{"formula": "Al3P2As", "sg": "I-4m2", "xc": "PET-OMat-S (machine-learned potential)", "remark": "without LO-TO splitting", "highest-frequency Γ mode without LO–TO splitting [1/cm]": 432}
{"formula": "SnPb₃Se₄", "sg": "R-3m", "case": "-1% biaxial strain in the (0001) plane", "xc": "CHGNet 0.3.0 (machine-learned potential)", "remark": "without LO-TO splitting", "highest-frequency Γ mode without LO–TO splitting [1/cm]": 110}
{"formula": "PtMoZr₂", "sg": "Fm-3m", "xc": "HSE", "remark": "without LO-TO splitting", "highest-frequency Γ mode without LO–TO splitting [1/cm]": 210}
{"formula": "RhZr₂Mg", "sg": "P4mm", "case": "at 3 GPa", "xc": "HSE", "remark": "without LO-TO splitting", "highest-frequency Γ mode without LO–TO splitting [1/cm]": 299}
{"formula": "YLaO₄", "sg": "P1", "xc": "GGA-PBEsol", "remark": "without LO-TO splitting", "highest-frequency Γ mode without LO–TO splitting [1/cm]": 850}
{"formula": "NiNb₃", "sg": "Pm-3n", "xc": "HSE", "remark": "without LO-TO splitting", "highest-frequency Γ mode without LO–TO splitting [1/cm]": 317}
{"formula": "In4SnS3", "sg": "I4/mmm", "xc": "PET-MAD-S 1.6 (machine-learned potential)", "remark": "without LO-TO splitting", "highest-frequency Γ mode without LO–TO splitting [1/cm]": 202}
{"formula": "Zn₂Cu₂ZrSr", "sg": "P-3m1", "xc": "HSE", "remark": "without LO-TO splitting", "highest-frequency Γ mode without LO–TO splitting [1/cm]": 196}